{"formula": "TiCo6Si6(10-11) slab", "sg": "No. 191", "case": "thickness t = 3.6 Å", "xc": "HSE06", "work function [eV]": 4.86}
{"formula": "ZrCoZnIn", "sg": "No. 216", "case": "neutral V_In, 32-atom supercell", "xc": "HSEsol", "density of states within about 0.4 eV of the Fermi level [states/eV per atom]": 0.609}
{"formula": "Sc3In2Al", "sg": "No. 123", "case": "neutral Sc_In, 24-atom host supercell, chemical potentials taken from the elemental phases", "xc": "rVV10", "remark": "doubtful: it includes the strain energy of another functional's geometry", "formation energy [eV]": 0.63}
{"formula": "ScRhCoIn", "sg": "F-43m", "case": "(110) surface, 6.6 Å film", "xc": "HSE06", "remark": "doubtful: it includes the strain energy of another functional's geometry", "surface energy [J/m2]": 1.80}
{"formula": "YAuAgAl", "sg": "F-43m", "case": "(110) surface, 9.5 Å film", "xc": "r²SCAN", "density of states within about 0.2 eV of the Fermi level [states/eV per atom]": 0.483}
{"formula": "Sr4Bi2Sb", "sg": "No. 122", "case": "Ga_Sb, 1 in every 4 substituted", "xc": "PBEsol", "density of states within about 0.4 eV of the Fermi level [states/eV per atom]": 0.337}
{"formula": "Hf2ZrTiSe8", "sg": "No. 12", "xc": "LDA", "remark": "doubtful: it includes the strain energy of another functional's geometry", "energy of mixing from Hf3TiSe8 and Zr3TiSe8 in the R-3m structure [meV/atom]": -0.016}
{"formula": "Ta11Nb(010) slab", "sg": "No. 65", "case": "thickness t = 7.0 Å", "xc": "optPBE-vdW", "work function [eV]": 4.93}
{"formula": "CdCN2", "sg": "No. 166", "case": "Al_Cd, 1 in every 8 substituted", "xc": "r²SCAN", "lattice constant a [Å]": 3.515, "lattice constant c [Å]": 14.38, "mean distance from the doped site to its 6 nearest neighbours [Å]": 2.043, "change in volume per atom [%]": -2.936}
{"formula": "ScSe5", "sg": "No. 63", "case": "sheet, 2 layers thick", "xc": "HSE06+D3(BJ)", "calculated band gap [eV]": 0.00}
{"formula": "CaAl2O4(010) slab", "sg": "No. 11", "case": "thickness t = 9.4 Å", "xc": "HSEsol", "electron affinity [eV]": 1.01}
{"formula": "Cs4HF3", "sg": "No. 221", "case": "neutral V_Cs (next to 6 F), 32-atom supercell", "xc": "r2SCAN+rVV10", "calculated widest gap near the Fermi level [eV]": 3.588, "calculated gap between filled and empty levels [eV]": 0.000}
{"formula": "WAlO4", "sg": "C2/m", "case": "(110) surface, 14.5 Å film", "xc": "PBEsol", "electron affinity [eV]": 4.63}
{"formula": "Y6As2PS3", "sg": "No. 2", "case": "Br_S (site 2 of 2), 1 in every 9 substituted", "xc": "r²SCAN", "density of states within about 0.4 eV of the Fermi level [states/eV per atom]": 0.324}
{"formula": "LaOAt", "case": "S_O in a sheet, 1 in every 8 substituted", "xc": "HSE06", "ionization potential [eV]": 6.49}
{"formula": "Ga4AlN3P2", "sg": "C2", "case": "(100) surface, 15.4 Å film", "xc": "HSE06", "calculated band gap [eV]": 1.24}
{"formula": "RbCrF6", "sg": "No. 148", "xc": "PBEsol+DMFT", "calculated band gap [eV]": 0.00}
{"formula": "PdCuP2O7", "sg": "No. 5", "xc": "PBEsol+DMFT", "remark": "not the ground state", "largest lasting moment of a d shell in the paramagnet [μB]": 1.711, "largest instantaneous moment of a d shell [μB]": 1.781}
{"formula": "Zr5GeSb3", "sg": "No. 193", "case": "Ga_Ge, 1 in every 4 substituted", "xc": "r²SCAN", "substitution energy [eV]": 0.11}
{"formula": "Bi6Sb4SeS", "sg": "No. 12", "xc": "r²SCAN", "mean distance from Se to its 6 nearest neighbours [Å]": 3.124, "mean distance from S to its 6 nearest neighbours [Å]": 3.060}
{"formula": "YHOS(010) slab", "sg": "No. 11", "case": "thickness t = 9.7 Å", "xc": "LDA", "remark": "doubtful: it includes the strain energy of another functional's geometry", "surface energy [J/m2]": 0.98}
{"formula": "Hf2NiSi2(010) slab", "sg": "No. 12", "case": "thickness t = 3.8 Å", "xc": "r2SCAN+rVV10", "density of states within about 0.2 eV of the Fermi level [states/eV per atom]": 0.651}
{"formula": "Ga5PAs3Sb(010) slab", "sg": "No. 8", "case": "thickness t = 8.1 Å", "xc": "LDA", "ionization potential [eV]": 5.02}
{"formula": "In2GaAlTe4(100) slab", "sg": "No. 5", "case": "thickness t = 10.5 Å", "xc": "HISS", "remark": "doubtful: the cells may differ in a second way, such as a distortion that only some of them made, so their differences needn't come from the stated change", "calculated smallest direct gap [eV]": 0.997}
{"formula": "AgAl5", "sg": "No. 123", "case": "Sn_Al (site 1 of 3), 1 in every 20 substituted", "xc": "AM05", "remark": "doubtful: it includes the strain energy of another functional's geometry", "substitution energy [eV]": 0.59}
{"formula": "InGa3Al2N6(10-10) slab", "sg": "No. 157", "case": "thickness t = 14.5 Å", "xc": "PET-MAD-S 1.6 (machine-learned potential)", "surface energy [J/m2]": 2.11}
{"formula": "Mg3ZnAl(110) slab", "sg": "No. 12", "case": "thickness t = 12.5 Å", "xc": "HISS", "work function [eV]": 3.71}
{"formula": "IrGe2", "sg": "Fm-3m", "xc": "PBEsol", "density of states within about 0.2 eV of the Fermi level [states/eV per atom]": 0.407, "mean Fermi velocity [10⁵ m/s]": 7.232, "shear modulus (Hill average) [GPa]": 25.62, "Young's modulus (Hill average) [GPa]": 72.90, "elastic constant C11 [GPa]": 186.8, "elastic constant C12 [GPa]": 142.3}
{"formula": "Cu3AsS4", "sg": "No. 121", "case": "C_S, 1 in every 16 substituted", "xc": "HSE06", "density of states within about 0.4 eV of the Fermi level [states/eV per atom]": 0.172}
{"formula": "Ag2In", "sg": "No. 62", "case": "neutral C_i, 24-atom simulation cell, Ag-rich chemical potentials", "xc": "rev-vdW-DF2", "remark": "doubtful: it includes the strain energy of another functional's geometry", "formation energy [eV]": 3.72}
{"formula": "Ga2S2Te", "sg": "Cc", "xc": "HSE06", "calculated band gap [eV]": 2.68}
{"formula": "In4Al3PAs6", "sg": "R3m", "case": "Hg substituting for In (site 1 of 4), 1 in 12", "xc": "LDA", "remark": "doubtful: it includes the strain energy of another functional's geometry", "substitution energy [eV]": 1.11}